First-principles data

crystal & space group & theory & remark & formation energy [eV/atom] \\
\hline
K$_2$VBr$_3$F & Immm & HSE06 & not the ground state & -2.09 \\
TaVMo$_2$ & Cmmm & r²SCAN & - & -0.09 \\
Pb$_3$Mg$_2$S$_3$Se$_2$ & R3m & PBEsol & - & -0.84 \\
SnHgS$_2$ & R3m & r²SCAN & - & -0.26 \\
PdNiGa & P4/nmm & LDA & - & -0.49 \\
TiWP & Pmmn & MS-B86bl & doubtful: it includes the strain energy of another functional's geometry & -0.58 \\
La$_3$BiO$_6$ & R-3 & r²SCAN+D3(BJ)-ATM & - & -3.08 \\
SnSTe & P2$_1$/c & LDA & - & -0.18 \\
CdHg$_2$Zn$_2$Se$_5$ & R3m & PBEsol & - & -0.44 \\
Mg$_2$CdZnSeS$_3$ & Cm & PBEsol & - & -1.03 \\
GaSbSSe$_2$ & P3m1 & r²SCAN+rVV10 & - & -0.42 \\
Hf2NbSe2Te4 & P3m1 & r²SCAN+rVV10 & - & -0.99 \\